Relaxed structures from a DFT study of Zn on Al's site near the interface of amorphous Al2O3 on amorphous In3GaZn2O8

They can include metastable forms and reference structures, such as a clean host or a free molecule. Learned potentials proposed many of the starting structures, and made any amorphous part.

A periodic cell (Al103Ga20In60O316Zn41, net moment 1 μB), relaxed in HSE06:
540
Lattice="11 11 0 -11 11 0 0 0 26.1985" pbc="T T T"
O -3.466 9.465 0.241
O 7.538 9.467 0.239
O 0.326 10.066 0.204
O 0.326 21.05 0.203
In -2.75 3.525 0.386
In -2.761 14.526 0.387
O -5.469 7.176 0.618
O 5.525 7.185 0.61
In 2.579 3.737 0.658
In 2.573 14.742 0.656
Zn -4.066 11.229 0.798
Zn 6.93 11.228 0.797
Zn -7.391 11.321 0.773
Zn 3.592 11.336 0.765
O -1.756 5.169 1.025
Ga -5.266 5.289 1.048
O -1.762 16.164 1.028
Ga -5.265 16.302 1.041
In 3.457 7.461 1.093
O 1.304 7.712 1.137
In -1.621 9.093 1.072
O -5.01 14.187 1.131
O 5.98 14.196 1.137
In 3.462 18.452 1.101
O 1.311 18.703 1.14
In -1.616 20.09 1.066
O 3.865 5.214 1.411
In 0.1 6.006 1.415
O 3.861 16.213 1.417
In 0.095 17.005 1.411
Zn 0.054 2.401 1.616
Zn 0.049 13.405 1.611
O -1.819 2.255 1.701
O 3.261 9.67 1.741
O -1.824 13.258 1.703
O -7.733 9.656 1.75
O -7.703 13.018 1.919
O 3.286 13.028 1.919
Zn -9.672 9.707 1.951
Zn 1.324 9.718 1.953
O 1.05 3.958 2.275
O 1.047 14.958 2.278
O -1.548 7.491 2.394
O -5.146 11.129 2.42
O 5.854 11.122 2.419
O -1.534 18.485 2.385
O -2.149 10.502 2.566
O 8.854 10.494 2.568
O -10.143 11.778 2.571
O 0.857 11.79 2.58
O -4.473 5.656 2.749
Zn -2.536 5.725 2.722
O -4.475 16.664 2.745
Zn -2.535 16.724 2.728
In -5.643 13.128 2.768
In 5.35 13.119 2.764
O 3.91 7.253 3.144
O -7.096 7.241 3.159
Zn 4.112 5.158 3.416
Zn 4.1 16.145 3.423
Zn -2.136 2.703 3.531
Ga -0.685 11.083 3.504
Ga 10.316 11.074 3.507
Ga -8.66 12.521 3.475
Ga 2.339 12.538 3.487
Zn -2.137 13.707 3.534
O 0.557 6.488 3.603
In -6.763 9.415 3.593
O 0.238 9.435 3.633
In 4.248 9.435 3.573
O 0.559 17.479 3.607
O 0.245 20.429 3.635
O 7.153 12.956 3.944
O -1.569 4.485 4.019
O -3.847 12.954 3.951
O -1.57 15.486 4.03
Ga -0.809 7.726 4.1
In -3.761 10.689 4.136
In 7.244 10.701 4.142
Ga -0.801 18.723 4.095
O -4.88 8.917 4.188
O 6.12 8.933 4.201
O -6.278 14.494 4.181
O 4.72 14.484 4.175
In 0.635 4.418 4.311
Zn 2.306 7.08 4.28
O -7.507 11.311 4.292
O 3.52 11.338 4.281
In 0.629 15.413 4.317
Zn 2.3 18.075 4.296
O -0.97 1.476 4.609
In -4.597 6.884 4.568
In 6.411 6.897 4.567
O -0.974 12.478 4.613
O 2.65 5.246 4.825
O 2.647 16.242 4.841
O 1.76 2.559 4.885
O 1.756 13.557 4.915
O -2.482 7.125 4.978
O -2.475 18.135 4.963
O -8.083 8.667 5.238
O 2.915 8.684 5.205
Zn 1.158 9.474 5.389
Zn 1.168 20.474 5.393
O -2.195 10.161 5.566
O 8.813 10.178 5.566
In -4.701 13.868 5.621
In 6.281 13.871 5.613
O -4.163 4.983 5.673
O -4.157 15.984 5.669
O -0.194 8.094 5.884
O -0.18 19.083 5.882
In -2.061 4.967 6.05
Zn -6.693 11.482 6.04
O -4.672 11.475 5.977
Zn 4.303 11.503 6.041
O 6.332 11.517 5.987
In -2.062 15.966 6.067
In 3.104 3.859 6.211
O 5.129 6.918 6.234
O 0.086 4.851 6.283
O -5.853 6.92 6.259
In 3.068 14.888 6.262
O 0.089 15.831 6.3
Zn 1.143 1.572 6.524
In -1.875 12.039 6.467
In 9.127 12.051 6.473
Zn 1.17 12.566 6.564
O -6.499 13.364 6.603
O 4.473 13.388 6.62
O -2.889 13.937 6.746
O -2.914 2.943 6.751
In -2.161 8.39 6.793
In -2.143 19.4 6.783
O -9.843 10.638 6.882
O 1.238 10.626 6.882
Zn 0.343 6.571 7.061
In -7.139 8.22 7.123
In 3.862 8.254 7.08
Zn 0.331 17.561 7.072
Zn -5.156 5.457 7.307
Zn -5.171 16.46 7.287
O -0.423 2.018 7.49
O -1.682 6.416 7.628
O -6.696 10.248 7.588
O 4.316 10.272 7.583
O -0.396 12.861 7.57
O -1.69 17.431 7.622
O 2.107 2.803 7.747
O 2.075 13.85 7.809
O 1.75 7.756 7.858
O 7.129 8.741 7.858
O 1.745 18.739 7.885
O 4.139 4.686 8.044
O -3.834 8.726 7.962
In -4.584 10.737 7.982
In 6.42 10.762 7.988
O 4.14 15.704 8.077
Ga 0.939 9.469 8.245
Ga 0.911 20.459 8.239
O -2.676 11.533 8.367
O 8.336 11.552 8.387
In -7.014 13.499 8.691
In 3.981 13.504 8.707
O -0.822 9.182 8.824
O -0.843 20.171 8.813
O -4.203 4.807 8.912
O -5.045 12.708 8.91
In -3.226 13.779 8.864
In 7.761 13.769 8.852
O -4.218 15.836 8.901
O 5.933 12.707 8.956
In 0.352 2.999 9.098
In 0.29 14.002 9.126
Zn -2.388 5.584 9.241
O -6.634 7.974 9.209
O 4.336 7.993 9.159
Zn -2.39 16.602 9.263
O -1.582 14.865 9.582
O -1.579 3.835 9.703
In 6.492 8.083 9.709
Zn 2.232 7.49 9.797
In -7.059 10.037 9.848
Zn 2.195 18.482 9.84
In -4.464 8.122 9.856
O -9.194 9.609 9.855
O 1.822 9.622 9.871
In 3.959 10.054 9.858
O -7.713 11.993 9.933
O 3.267 11.994 9.924
In 4.757 5.183 10.004
In 4.748 16.228 10.027
In -1.677 11.034 10.082
O 6.072 10.098 10.151
O -4.951 10.153 10.161
In 9.268 11.088 10.168
O -0.115 1.298 10.327
O 1.779 3.775 10.379
O -2.532 7.19 10.399
Ga -0.885 8.053 10.357
O -0.139 12.313 10.428
O -2.566 18.259 10.357
Ga -0.908 19.092 10.363
O 1.629 14.793 10.505
O 0.479 6.897 10.611
Zn -9.457 11.444 10.651
Zn 1.541 11.463 10.674
O -6.427 14.238 10.693
O 4.514 14.272 10.717
O 0.434 17.915 10.669
Zn -5.064 12.518 10.876
O -3.021 12.618 10.861
Zn 5.924 12.629 10.935
O 7.959 12.677 10.875
O 3.164 6.312 11.026
O -5.041 6.491 11.118
O 5.94 6.511 11.058
O 3.126 17.303 11.065
O -1.181 9.506 11.526
O -1.179 20.548 11.547
Ga -8.047 13.854 11.576
Ga 2.902 13.914 11.605
In 1.366 5.34 11.835
In -1.802 2.965 11.876
In 1.251 16.357 11.911
O -7.277 9.502 12.012
O 3.798 9.487 12.034
Zn -3.172 6.423 12.158
In -1.837 13.609 12.163
Zn -3.288 17.747 12.159
In -6.555 7.447 12.29
In 4.458 7.417 12.292
O -8.894 12.368 12.288
O 2.156 12.381 12.311
O -0.172 3.981 12.426
O -3.013 15.746 12.455
O -3.061 4.552 12.611
O -0.504 15.048 12.61
O -4.786 8.481 12.735
O 5.424 12.128 12.694
O -5.633 12.159 12.656
O 2.874 4.18 12.838
O 6.268 8.357 12.808
Zn 5.603 10.221 12.821
Zn -5.469 10.278 12.801
O 2.795 15.197 12.904
O -0.965 1.412 13.314
Ga -1.067 8.98 13.312
Ga -1.057 20.042 13.344
O -0.819 12.195 13.376
O -2.292 7.583 13.506
O -2.241 18.638 13.546
Ga 0.857 1.462 13.596
In -8.518 9.449 13.671
In 2.52 9.409 13.682
Ga 0.976 12.429 13.677
O 0.641 8.407 13.758
O 0.633 19.418 13.777
O 0.839 5.697 13.975
O 3.42 7.494 14.027
O 0.768 16.709 14.011
O 3.407 18.522 14.022
Al -0.052 4.225 14.148
Ga -5.027 13.027 14.133
O -3.151 13.291 14.123
Ga 5.914 13.015 14.194
O -5.401 14.817 14.221
O 5.665 14.856 14.215
Al -3.489 4.208 14.284
Al -0.084 15.229 14.303
Zn 3.803 4.437 14.414
Zn -3.487 15.298 14.357
Zn 3.847 15.467 14.398
O 7.712 13.413 14.458
In -3.861 8.483 14.605
O 1.484 10.944 14.594
O -9.609 10.985 14.562
O 0.952 2.906 14.734
In 7.152 8.411 14.7
O -4.627 10.422 14.68
O 6.375 10.368 14.701
O 0.954 13.893 14.777
O -1.565 9.905 14.855
O 9.455 9.977 14.882
O -1.558 4.482 15.037
Al 0.749 7.091 14.95
Al 0.726 18.119 14.984
In -1.804 12.038 15.245
In 9.159 12.104 15.226
O -3.724 5.688 15.359
O -1.44 15.46 15.423
O -3.668 16.901 15.481
O -7.927 9.385 15.736
O 3.106 9.349 15.759
O 4.069 5.771 15.946
O -0.79 7.24 15.87
Al -7.356 7.631 15.863
Al 3.648 7.614 15.889
O 5.269 12.546 15.916
O -5.66 12.591 15.897
O 4.066 16.77 15.922
O -0.783 18.302 15.943
Al -2.026 5.956 15.951
O -5.37 7.678 15.962
O 5.598 7.711 16.032
Al -2.018 17.036 16.141
O 1.923 6.861 16.213
O 1.931 17.864 16.208
O 3.034 3.536 16.28
Al -1.217 8.939 16.328
Al -9.155 10.549 16.272
Al 1.882 10.503 16.305
Al 6.164 11.037 16.294
Al -4.827 11.059 16.283
O 3.05 14.524 16.288
Al -5.222 5.856 16.412
Al -1.224 20.013 16.367
Al 1.233 2.661 16.494
Al 5.776 5.899 16.465
O -2.911 8.465 16.639
Al 1.26 13.643 16.564
O -0.597 2.083 16.686
Al 2.397 5.197 16.729
O 8.094 8.503 16.706
O -0.581 13.058 16.715
Al 2.414 16.192 16.719
O -3.151 11.429 16.78
O 7.832 11.421 16.797
O 0.313 9.712 16.937
O 2.099 12.137 16.885
O -8.928 12.171 16.879
Al -6.407 13.879 16.917
Al 4.575 13.852 16.951
O 0.712 15.338 17.049
O 0.313 20.764 16.953
O 0.667 4.323 17.051
O -5.236 15.207 17.228
O 5.76 15.173 17.217
Al -1.215 14.648 17.289
Al -1.208 3.591 17.407
O -5.487 9.86 17.397
O 5.507 9.87 17.446
O -2.101 5.17 17.536
Al -4.459 8.28 17.497
Al 6.538 8.3 17.559
O -2.098 16.238 17.725
O -2.947 13.932 17.783
O 8.06 13.9 17.844
O -7.154 7.771 17.864
O 3.836 7.755 17.907
O -4.377 6.41 17.975
O -4.404 17.439 18.042
Al -3.722 4.468 18.121
O -8.395 10.299 18.217
O 2.593 10.263 18.228
Al -3.738 15.48 18.165
Al -6.911 9.425 18.334
Al -3.07 12.28 18.327
Al 4.086 9.408 18.366
Al 7.92 12.245 18.355
O -6.763 13.057 18.421
O 2.544 5.318 18.48
O 4.23 13.035 18.453
O 2.568 16.325 18.468
Al 0.831 9.636 18.681
Al 2.563 12.146 18.714
Al -8.427 12.176 18.698
Al 0.848 20.659 18.684
O 1.441 2.595 18.828
O 1.452 13.591 18.769
Al 2.693 6.977 18.988
Al 2.7 17.989 18.955
Al 1.097 4.39 19.099
O -0.768 14.53 19.13
Al 1.098 15.399 19.064
O -0.786 3.516 19.196
O 1.315 8.022 19.186
O -4.196 8.559 19.249
O 6.483 11.642 19.194
O -4.513 11.655 19.151
O 1.333 19.044 19.173
O 6.812 8.578 19.304
O -0.857 9.121 19.271
O -0.851 20.127 19.262
O -1.672 11.924 19.35
O 9.337 11.908 19.365
O 0.058 16.804 19.442
Al -0.102 1.871 19.549
O 0.031 5.781 19.458
O 0.78 11.232 19.547
Al -0.11 12.887 19.492
O -10.214 11.229 19.579
Al -3.799 6.831 19.7
Al -3.797 17.844 19.748
O -3.506 4.776 19.876
Al -0.351 7.467 19.919
Al -5.911 12.592 19.949
O -3.534 15.769 19.914
Al -1.565 16.081 19.88
Al -0.342 18.479 19.911
Al -1.572 5.068 19.962
O -2.087 6.837 20.038
Al 5.08 12.582 19.976
O -2.08 17.849 20.05
O -6.481 9.405 20.13
O 4.514 9.403 20.159
Al -1.53 10.397 20.248
Al -4.634 10.032 20.273
Al 6.365 10.044 20.316
Al 9.473 10.38 20.265
O -7.633 11.938 20.378
O 3.349 11.92 20.4
O 3.418 6.812 20.581
O 3.421 17.818 20.551
O 1.818 4.349 20.925
O -5.082 6.43 20.881
O 5.918 6.44 20.924
O 1.827 15.339 20.891
O -3.041 10.241 21.047
O -5.11 13.876 20.976
O 5.899 13.883 20.974
O 7.966 10.256 21.082
O 0.436 12.938 21.241
O 0.431 1.924 21.291
Al -6.193 7.81 21.294
Al 4.809 7.816 21.32
Al -4.878 15.674 21.339
Al 6.118 15.68 21.331
O -5.434 11.409 21.365
O 5.556 11.419 21.4
O 2.056 9.864 21.549
Al -7.207 10.547 21.458
Al 3.772 10.524 21.485
Al -10.061 11.211 21.473
Al 0.932 11.227 21.452
O -1.176 4.659 21.638
O 0.13 7.46 21.633
O -8.914 9.869 21.558
O -1.179 15.671 21.586
Al 2.923 16.527 21.635
O 0.138 18.476 21.622
Al 2.924 5.53 21.674
O -0.61 10.442 21.729
O 10.403 10.418 21.741
O -4.859 8.836 21.957
O 6.14 8.853 21.988
Al 1.352 3.124 22.101
Al 1.347 14.13 22.075
O 4.335 4.599 22.236
O 4.34 15.61 22.215
Al -4.506 12.716 22.3
Al 6.49 12.734 22.306
Al 1.675 8.19 22.395
Al 1.688 19.179 22.39
Al 0.089 5.783 22.529
Al 0.078 16.784 22.487
O -7.401 8.271 22.591
O 3.592 8.311 22.595
Al -3.468 9.613 22.635
Al 7.539 9.617 22.664
O -2.848 13.322 22.683
O 8.148 13.322 22.703
O -3.838 4.878 22.84
O 1.858 6.339 22.821
O -3.839 15.874 22.846
O 1.852 17.318 22.79
Al -2.193 4.13 22.992
O -8.267 13.422 23.018
O 2.733 13.451 23.01
Al -2.182 15.146 22.958
O 0.618 4.072 23.346
O -7.03 10.942 23.275
O 3.955 10.952 23.289
O 0.593 15.064 23.319
Al -0.587 10.019 23.419
O -10.009 11.425 23.443
O 0.989 11.455 23.421
Al -0.572 21.006 23.433
O -2.057 8.922 23.454
O -3.998 11.104 23.548
Al -6.881 14.402 23.52
Al 4.117 14.429 23.518
O -2.049 19.918 23.47
O 7.015 11.114 23.579
O -5.436 13.396 23.689
O 5.56 13.413 23.691
O -1.234 16.904 23.724
O -1.226 5.91 23.755
O 0.712 8.84 23.86
Al -8.372 11.857 23.879
Al 2.621 11.89 23.872
O 0.723 19.818 23.861
O -6.032 6.439 24.109
O 4.972 6.469 24.088
Al -4.482 5.773 24.244
Al -6.897 7.905 24.218
Al 4.099 7.929 24.22
Al -2.464 12.545 24.249
Al -4.488 16.78 24.239
Al -5.607 10.807 24.329
Al 5.385 10.823 24.336
Al 8.51 12.502 24.256
Al -1.799 7.404 24.402
Al -1.795 18.39 24.401
O -1.67 3.373 24.61
O -1.195 11.336 24.553
O 9.806 11.326 24.564
O -1.678 14.377 24.593
O -3.488 7.133 24.836
O -5.659 9.107 24.809
O 5.339 9.124 24.818
O -3.487 18.135 24.834
Al 0.065 3.823 24.974
Al 0.058 14.827 24.957
Al 0.507 11.596 25.345
O -7.012 14.377 25.303
O 3.984 14.393 25.302
Al 0.514 0.587 25.355
O 2.772 8.056 25.351
O 2.779 19.038 25.353
O 2.323 11.612 25.544
O -4.42 4.632 25.593
Al 0.973 8.418 25.62
O -8.666 11.587 25.552
O -3.558 12.798 25.636
O 7.437 12.797 25.649
Al -5.337 13.569 25.588
Al 5.661 13.587 25.592
O -4.428 15.647 25.595
Al 0.981 19.398 25.62
O -0.784 7.789 25.781
Al -4.502 8.217 25.818
Al 6.499 8.223 25.813
O -5.827 11.753 25.821
O 5.164 11.77 25.825
O 0.425 13.311 25.85
O -0.776 18.767 25.78
O 0.445 2.304 25.857
O 1.009 4.917 25.985
O 1.002 15.916 25.976
